We ran r²SCAN on RhAg₈Ge₈Si₇P₂₄ (Cm, #8) and found that its volumetric mass density is 4.29 g cm⁻³, its E_hull (compound itself excluded from the hull) is 63 meV atom⁻¹, its cohesive energy is 3.70 eV/atom and its DOS at EF is 0.17 per eV per atom.
We ran r²SCAN on uranium trialuminide (Pm3̄m, #221) and found that its volumetric mass density is 6.72 g cm⁻³, its E_hull (compound itself excluded from the hull) is -36 meV atom⁻¹, its cohesive energy is 4.34 eV/atom and its DOS at EF is 0.50 per eV per atom. Experimentally, it has a density of 6.8 g/cm³ (theoretical density).
We ran r²SCAN on NaRh₂Sn (P6₃/mmc, #194) (spin-paired calculation) and found that its volumetric mass density is 8.04 g cm⁻³, its cohesive energy is 3.90 eV/atom and its DOS at EF is 0.559 per eV per atom.
We ran r²SCAN on K3AuTe (Cmcm) and found that its volumetric mass density is 3.68 g cm⁻³, its E_hull (compound itself excluded from the hull) is 46 meV atom⁻¹ and its cohesive energy is 2.47 eV/atom.
When ZnN₂H₄Te (P2₁, #4) is calculated with r2SCAN+rVV10, the volumetric mass density is 3.66 g cm⁻³, the E_hull (compound itself excluded from the hull) is 134 meV atom⁻¹ and the cohesive energy is 3.14 eV/atom.
When Hf3IrCu2 (P-3m1) is calculated with r²SCAN, the volumetric mass density is 14.01 g cm⁻³, the E_hull (compound itself excluded from the hull) is 27 meV atom⁻¹, the cohesive energy is 6.18 eV/atom and the DOS at EF is 0.71 per eV per atom.
When BaSn(BO3)2 (R-3) is calculated with r²SCAN, the volumetric mass density is 4.80 g cm⁻³, the E_hull (compound itself excluded from the hull) is -21 meV atom⁻¹ and the cohesive energy is 6.05 eV/atom.
When BaLa₂PdO₅ (P4/mbm, #127) is calculated with r²SCAN, the volumetric mass density is 7.09 g cm⁻³, the E_hull (compound itself excluded from the hull) is -27 meV atom⁻¹ and the cohesive energy is 6.03 eV/atom.
We ran r²SCAN on elemental gallium-I and found that its volumetric mass density is 6.03 g cm⁻³, its cohesive energy is 2.84 eV/atom and its DOS at EF is 0.162 per eV per atom. Measurements on it find a density of 5950 kg/m³, or 5.95 g/cm³ (293 K) and a cohesive energy of 2.81 eV per atom (orthorhombic).
When SrSnO3 (P63/mmc) (no spin) is calculated with r²SCAN, the volumetric mass density is 5.47 g cm⁻³ and the cohesive energy is 5.01 eV/atom. Experimentally, SrSnO3 (orthorhombic, Pnma) has a density of 6.56 g/cm³ (powder, X-ray density).
When PdTiTe₂ (P3̄m1, #164) is calculated with r2SCAN+rVV10, the volumetric mass density is 7.79 g cm⁻³, the E_hull (compound itself excluded from the hull) is 96 meV atom⁻¹, the cohesive energy is 4.21 eV/atom and the DOS at EF is 0.35 per eV per atom.
When LiBiO₂ (P4/nmm, #129) is calculated with rev-vdW-DF2, the volumetric mass density is 7.35 g cm⁻³ and the E_hull (compound itself excluded from the hull) is 41 meV atom⁻¹.
We ran r²SCAN on MgCr₂ (Fd3̄m, #227) (spin-paired calculation) and found that its volumetric mass density is 5.09 g cm⁻³, its cohesive energy is 2.21 eV/atom and its DOS at EF is 1.368 per eV per atom.
We ran r2SCAN+rVV10 on Zn₂InPN₄ (Pmn2₁, #31) and found that its volumetric mass density is 6.04 g cm⁻³, its E_hull (compound itself excluded from the hull) is -25 meV atom⁻¹ and its cohesive energy is 4.09 eV/atom.
We ran r²SCAN on Al₇Ta₁₆SbO₄₈ (Fmmm, #69) (spin-paired calculation) and found that its volumetric mass density is 8.37 g cm⁻³ and its cohesive energy is 7.02 eV/atom.
When Ca₅In₂Sb₆ (Pbam, #55) is calculated with r²SCAN, the volumetric mass density is 4.83 g cm⁻³, the E_hull (compound itself excluded from the hull) is -22 meV atom⁻¹ and the cohesive energy is 3.28 eV/atom. Experimentally, it has a density of 4.9 g/cm³ (theoretical density from unit cell).
When MgHg₂Se₃ (Imm2, #44) is calculated with r2SCAN+rVV10, the volumetric mass density is 6.56 g cm⁻³, the E_hull (compound itself excluded from the hull) is 36 meV atom⁻¹ and the cohesive energy is 2.52 eV/atom.
We ran r²SCAN on elemental mercury (R3̄m, #166) (spin-paired calculation) and found that its volumetric mass density is 12.34 g cm⁻³, its cohesive energy is 0.46 eV/atom and its DOS at EF is 0.297 per eV per atom. As measured, Hg (solid, R-3m) has a density of 14.19 g/cm³ (frozen solid) and a cohesive energy of 0.65 eV per atom (0 K).
When Ba₂Nb₁₅O₃₂ (R3̄, #148) is calculated with r²SCAN, the volumetric mass density is 5.78 g cm⁻³, the E_hull (compound itself excluded from the hull) is -11 meV atom⁻¹, the cohesive energy is 6.80 eV/atom and the DOS at EF is 0.20 per eV per atom.
When Nd2S3 (Pnma) is calculated with HSE06+D3, the volumetric mass density is 5.63 g cm⁻³ and the E_hull (compound itself excluded from the hull) is -88 meV atom⁻¹. Experiment gives it a density of 5.46 g/cm³ (orthorhombic, 298 K).
When Li₂CdSb (Fm3̄m, #225) is calculated with r2SCAN+rVV10, the volumetric mass density is 5.41 g cm⁻³, the E_hull (compound itself excluded from the hull) is 102 meV atom⁻¹, the cohesive energy is 2.27 eV/atom and the DOS at EF is 0.23 per eV per atom.
We ran r2SCAN+rVV10 on tetragonal lanthanum orthovanadate and found that its volumetric mass density is 4.67 g cm⁻³, its E_hull (compound itself excluded from the hull) is -165 meV atom⁻¹ and its cohesive energy is 6.72 eV/atom.
When HoPdGa₄ (Cmcm, #63) is calculated with r²SCAN, the volumetric mass density is 8.54 g cm⁻³, the E_hull (compound itself excluded from the hull) is 29 meV atom⁻¹ and the DOS at EF is 0.25 per eV per atom.
When Ag₇Zn₁₆AuB₈O₃₂ (I4̄2m, #121) (spin-paired calculation) is calculated with r2SCANh, the volumetric mass density is 6.52 g cm⁻³.
We ran r²SCAN on yttrium chromate(V) (I4₁/amd, #141) and found that its volumetric mass density is 4.31 g cm⁻³, its E_hull (compound itself excluded from the hull) is -14 meV atom⁻¹ and its cohesive energy is 6.00 eV/atom.
We ran r²SCAN on Cu2MgP2S6 (R3) and found that its volumetric mass density is 3.02 g cm⁻³, its E_hull (compound itself excluded from the hull) is 3 meV atom⁻¹ and its cohesive energy is 3.68 eV/atom.
When froodite (PdBi₂) is calculated with r2SCAN+rVV10, the volumetric mass density is 11.52 g cm⁻³, the E_hull (compound itself excluded from the hull) is 9 meV atom⁻¹, the cohesive energy is 3.37 eV/atom and the DOS at EF is 0.36 per eV per atom. As measured, it has a density of 11.5 g/cm³ (froodite, synthetic, measured).
We ran r2SCAN+U on Ni2CrO2(BO3) (Pbam) and found that its volumetric mass density is 5.17 g cm⁻³ and its E_hull (compound itself excluded from the hull) is -42 meV atom⁻¹.
We ran r2SCAN+U+rVV10 on Li₂NiO₃ (C2/m, #12) and found that its volumetric mass density is 4.28 g cm⁻³ and its E_hull (compound itself excluded from the hull) is -45 meV atom⁻¹.
We ran r2SCAN+rVV10 on C6H8N4S (P21/c) and found that its volumetric mass density is 1.50 g cm⁻³, its E_hull (compound itself excluded from the hull) is 116 meV atom⁻¹ and its cohesive energy is 4.70 eV/atom.
When CaHfSb2 (R-3m) is calculated with GGA-PBEsol, the volumetric mass density is 7.14 g cm⁻³, the E_hull (compound itself excluded from the hull) is 31 meV atom⁻¹ and the DOS at EF is 0.23 per eV per atom.
When ZrRu₄Ga₃ (R3̄m, #166) is calculated with r²SCAN, the volumetric mass density is 10.14 g cm⁻³, the E_hull (compound itself excluded from the hull) is 10 meV atom⁻¹, the cohesive energy is 5.41 eV/atom and the DOS at EF is 0.70 per eV per atom.